Simulation summary

Al(IO₃)₃ (P6₃), at T = 300 K
functional: DFT-r2SCAN
cubic anharmonic force as a percentage of the harmonic force at classical thermal displacements: 15
100 × τ_4ph⁻¹/τ_total⁻¹ for heat-carrying modes: 8
coherence contribution to lattice thermal conductivity in percent: 12

Tl₃AsS₄ fangite, at T = 300 K
functional: r2SCAN+rVV10
cubic anharmonic force as a percentage of the harmonic force at classical thermal displacements: 20
100 × τ_4ph⁻¹/τ_total⁻¹ for heat-carrying modes: 22
coherence contribution to lattice thermal conductivity in percent: 41

Ca₂BN₂H (Pnma), at T = 300 K
functional: DFT-r2SCAN
cubic anharmonic force as a percentage of the harmonic force at classical thermal displacements: 17
100 × τ_4ph⁻¹/τ_total⁻¹ for heat-carrying modes: 15
coherence contribution to lattice thermal conductivity in percent: 6

Ti₃Rh₅ (Pbam), at T = 300 K
functional: DFT-r2SCAN
cubic anharmonic force as a percentage of the harmonic force at classical thermal displacements: 14
100 × τ_4ph⁻¹/τ_total⁻¹ for heat-carrying modes: 6
coherence contribution to lattice thermal conductivity in percent: 6

CsGdP₄O₁₂ (P2₁/c), at T = 300 K
functional: DFT-r2SCAN
cubic anharmonic force as a percentage of the harmonic force at classical thermal displacements: 13
100 × τ_4ph⁻¹/τ_total⁻¹ for heat-carrying modes: 13
coherence contribution to lattice thermal conductivity in percent: 27

1T-SiTe₂, at T = 300 K
functional: r2SCAN+rVV10
cubic anharmonic force as a percentage of the harmonic force at classical thermal displacements: 24
100 × τ_4ph⁻¹/τ_total⁻¹ for heat-carrying modes: 7
coherence contribution to lattice thermal conductivity in percent: 1

La5Mo2O12 (P1), at 600 K
functional: r2SCAN+U
cubic anharmonic force as a percentage of the harmonic force at classical thermal displacements: 24
100 × τ_4ph⁻¹/τ_total⁻¹ for heat-carrying modes: 8
coherence contribution to lattice thermal conductivity in percent: 26

ZnPtO₃ (R3̄), at T = 300 K
functional: DFT-r2SCAN
cubic anharmonic force as a percentage of the harmonic force at classical thermal displacements: 13
100 × τ_4ph⁻¹/τ_total⁻¹ for heat-carrying modes: 10
coherence contribution to lattice thermal conductivity in percent: 2